DFT results

At the Boltzmann equation in r2SCAN level, bridgmanite (MgSiO3) in Pnma shows a share of the lattice thermal conductivity that is tunnelling between modes at 300 K by the Boltzmann equation in r2SCAN of 5.32 %, a ratio of the best direction's lattice thermal conductivity to the worst's at 300 K by the Boltzmann equation in r2SCAN of 1.08, a lattice thermal conductivity in its worst direction at 300 K by the Boltzmann equation in r2SCAN of 14.89 W/(m K), a mean width of the phonons, as a share of their frequency, at 300 K by the Boltzmann equation in r2SCAN of 1.17 % and a mean lattice thermal conductivity in r2SCAN at 300 K of 15.65 W/(m K). Experiment gives it a thermal conductivity of 5.1 W/(m K) (perovskite, polycrystal, 298 K, thermal diffusivity).
At the r2SCAN+rVV10 level, the (1 2 1) surface plane of orthorhombic Ba₄N₂Cl₅ in Immm, orthorhombic shows a surface energy of 0.36 J/m2.
At the DFT-r2SCAN level, hexagonal SnPdPr in P6̄2m, hexagonal shows a density of 8.64 g/cm³, an energy above competing phases of -39 meV/atom and a states at Fermi level of 0.31 per eV per atom.
According to r2SCAN+U, orthorhombic TaFeBa₄O₈ in Cmmm, orthorhombic has a density of 6.85 g/cm³ and an energy above competing phases of -36 meV/atom.